First-principles data

When a surface Si atom (bonded to Cl and 2 Ge, and to Cl of the adsorbate; 1.1 Å below the adsorbate-free surface's top heavy atom) beside reacted Cl2 (split into 2 × Cl (on Si)) on Si0.5Ge0.5(100)-(2×1), with one Cl on each dimer atom (coverage 0.82 per nm²) is calculated with HSE06 ΔSCF on r²SCAN+rVV10 geometries (remark: one random arrangement of the alloy; other products may be lower), the Si 2p3/2 binding energy (referenced to the vacuum level of the adsorbate-free surface, calibrated to one measured line) is 106.97 eV and the ΔBE(Si 2p3/2) vs. the substrate peak is 1.54 eV.

When one CH4 molecule in amorphous As2Se3 (at one cell's lowest site, centred 3.05 Å from the nearest atom of the undisturbed glass, closest contact H to As 2.98 Å) is calculated with r²SCAN+rVV10 (remark: not checked against measurements; a learned potential made the glass), the solution energy E_sol (gas-phase reference, negative = bound) is -0.19 eV and the zero-point correction to the dissolution energy is 0.05 eV.

When the reaction Hf-O + HBr → Hf-Br + H-O of one molecule with one Hf-O bond in non-crystalline HfSiO4 (single site chosen for low TS energy, bond length: 2.01 Å, attacked Hf coordination: 6 O, leaving O coordination: 1 Si + 1 Hf, bond angle at that O: 103°) is calculated with PBE0-D3(BJ) on r²SCAN+rVV10 geometries (remark: a learned potential made the glass; the molecule falls apart with no barrier; the attacked bond doesn't fully break), the calculated Γ-point band gap of the product supercell is 6.33 eV.

We ran optB88-vdW//rev-vdW-DF2 on the reaction HCl* → Cl* + H* on Al-terminated Al3Ta(110) precovered with 9.3 C per nm² (1.4 nm² cell) (remark: the same calculation in rev-vdW-DF2 missed its lab check on clean surfaces' barriers; the layer has a lower arrangement that the search missed; the barrier may be far too high, as the path may not begin at the reactant's lowest pose; the surface itself rearranges; the layer rearranges into a higher form than its reference, and a lower one may exist; the search may have missed a lower arrangement of the layer; may include a further rebuilding of the surface) and found that its ΔE_a,app (covered − clean), with gas-phase reference states is 0.18 eV.